Computed values

At the rev-vdW-DF2 level, an ordered monolayer of the amine C6H7N (R-NH2 → RNH2*, R = phenyl) on clean Ti(0001) single-crystal surface (remark: not checked against measurements; r2SCAN+rVV10's magnetism here may be an artefact; a small difference, which magnifies errors; at one density or more, not every molecule is bonded to the surface; at one density or more, a ring has leant over, and binds through its carbons; at one density or more, without spin, though the layer may be magnetic) shows a reaction energy per added molecule (on going from 3.37 to 3.85 per nm², negative if favourable) of 3.1 eV and a reaction energy per added molecule (on going from 3.85 to 4.49 per nm², negative if favourable) of -0.6 eV.
According to optB88-vdW on rev-vdW-DF2 geometries, an ordered monolayer of the phosphonic acid C6H7O3P (R-PO(OH)2 → RPO3H* + H*, R = phenyl, H* on a surface anion) on bare rutile GeO2(110) (remark: not checked against measurements; sensitive to the slab's thickness; a small difference, which magnifies errors; at one density or more, a proton has passed between the heads, so the equation gives their average form) has a reaction energy per added molecule (on going from 2.80 to 3.74 per nm², negative if favourable) of -1.9 eV.
According to optB88-vdW on rev-vdW-DF2 geometries, an ordered monolayer of the phosphonic acid C6H7O3P (R-PO(OH)2 → RPO3H* + ½ H2, R = phenyl) on bare RuAl(110) (remark: not checked against measurements; r2SCAN+rVV10's magnetism here may be an artefact; a small difference, which magnifies errors; at one density or more, a ring has leant over, and binds through its carbons) has a reaction energy per added molecule (on going from 3.19 to 3.99 per nm², negative if favourable) of -2.9 eV.
According to BEEF-vdW on rev-vdW-DF2 geometries, an ordered monolayer of the alkyne C20H38 (R-C≡CH → RCC* + ½ H2, R = octadecyl) on bare NiAl(110) surface (remark: not checked against measurements; a small difference, which magnifies errors) has a reaction energy per added molecule (on going from 3.46 to 4.33 per nm², negative if favourable) of -3.4 eV.
According to BEEF-vdW on rev-vdW-DF2 geometries, an ordered monolayer of the alcohol C10H5F17O (R-OH → RO* + H*, R = 1H,1H,2H,2H-perfluorodecyl, H* on a surface anion) on bare rutile SnO2(110) (remark: not checked against measurements; sensitive to the slab's thickness; a small difference, which magnifies errors) has a reaction energy per added molecule (on going from 1.86 to 2.33 per nm², negative if favourable) of -2.0 eV and a reaction energy per added molecule (on going from 2.33 to 3.11 per nm², negative if favourable) of -2.2 eV.
According to BEEF-vdW on rev-vdW-DF2 geometries, an ordered monolayer of the phosphonic acid C11H26NO3P (R-PO(OH)2 → RPO3H* + H*, R = 11-aminoundecyl, H* on a surface anion) on clean anatase TiO2(101) surface (remark: not checked against measurements; a small difference, which magnifies errors; at one density or more, protons moved, so the layer isn't quite the equation's product) has a reaction energy per added molecule (on going from 3.45 to 5.17 per nm², negative if favourable) of -1.2 eV.
At the rev-vdW-DF2 level, an ordered monolayer of the alcohol C10H5F17O (R-OH → RO* + H*, R = 1H,1H,2H,2H-perfluorodecyl, H* on a surface anion) on bare monoclinic ZrO2(001) (remark: not checked against measurements; the surface may rebuild to a lower form; a small difference, which magnifies errors) shows a reaction energy per added molecule (on going from 2.48 to 3.73 per nm², negative if favourable) of -2.1 eV.
At the r2SCAN+rVV10 on rev-vdW-DF2 geometries level, an ordered monolayer of the phosphonic acid C8H19O3P (R-PO(OH)2 → RPO3H* + ½ H2, R = octyl) on adsorbate-free θ-phase TaN(0001) with Ta as the top layer (remark: not checked against measurements; the uncoated surface has a lower, rebuilt form; a small difference, which magnifies errors; at one density or more, a head's P has sunk onto the metal, so it's no plain phosphonate; at one density or more, a packing that reacted further is lower, so the layer may not last; at one density or more, a proton has passed between the heads, so the equation gives their average form) shows a reaction energy per added molecule (on going from 3.36 to 3.84 per nm², negative if favourable) of -6.6 eV and a reaction energy per added molecule (on going from 3.84 to 4.48 per nm², negative if favourable) of -3.1 eV.
According to BEEF-vdW on rev-vdW-DF2 geometries, an ordered monolayer of the thiol C6H5F9S (R-SH → RS* + ½ H2, R = 1H,1H,2H,2H-perfluorohexyl) on clean Cu(100) single-crystal surface (remark: not checked against measurements; without the metal adatoms that real thiolates bind; a small difference, which magnifies errors) has a reaction energy per added molecule (on going from 2.25 to 2.63 per nm², negative if favourable) of -1.6 eV and a reaction energy per added molecule (on going from 2.63 to 3.16 per nm², negative if favourable) of -1.4 eV.
At the r2SCAN+rVV10 on rev-vdW-DF2 geometries level, an ordered monolayer of the aminosilane C16H37NSi (O-H* + R-SiMe2(NMe2) → O-SiMe2R* + HNMe2, R = dodecyl) on Si(111), with one OH on each top Si atom (remark: not checked against measurements; a small difference, which magnifies errors) shows a reaction energy per added molecule (on going from 2.23 to 2.61 per nm², negative if favourable) of -1.7 eV.
At the BEEF-vdW on rev-vdW-DF2 geometries level, an ordered monolayer of the alkyne C6H10 (R-C≡CH → RCC* + ½ H2, R = butyl) on clean Pt(111) single-crystal surface (remark: not checked against measurements; a small difference, which magnifies errors; at one density or more, includes a rearrangement of the surface) shows a reaction energy per added molecule (on going from 3.75 to 4.28 per nm², negative if favourable) of -1.3 eV and a reaction energy per added molecule (on going from 4.28 to 5.00 per nm², negative if favourable) of 0.1 eV.
At the BEEF-vdW on rev-vdW-DF2 geometries level, an ordered monolayer of the sulfonic acid C6H6O3S (R-SO3H → RSO3* + ½ H2, R = phenyl) on clean Co(0001) single-crystal surface (remark: not checked against measurements; a small difference, which magnifies errors) shows a reaction energy per added molecule (on going from 3.17 to 3.81 per nm², negative if favourable) of -1.7 eV and a reaction energy per added molecule (on going from 3.81 to 4.76 per nm², negative if favourable) of -0.6 eV.
According to rev-vdW-DF2, an ordered monolayer of the sulfonic acid C18H38O3S (R-SO3H → RSO3* + ½ H2, R = octadecyl) on clean W(110) single-crystal surface (remark: not checked against measurements; a small difference, which magnifies errors) has a reaction energy per added molecule (on going from 3.54 to 4.04 per nm², negative if favourable) of -3.9 eV and a reaction energy per added molecule (on going from 4.04 to 4.72 per nm², negative if favourable) of -4.8 eV.
According to r2SCAN+rVV10 on rev-vdW-DF2 geometries, an ordered monolayer of the carboxylic acid C12H22O2 (R-COOH → RCOO* + ½ H2, R = undec-10-enyl) on clean Ag(111) single-crystal surface (remark: not checked against measurements; a small difference, which magnifies errors) has a reaction energy per added molecule (on going from 3.97 to 4.63 per nm², negative if favourable) of -1.1 eV and a reaction energy per added molecule (on going from 4.63 to 5.56 per nm², negative if favourable) of -1.9 eV.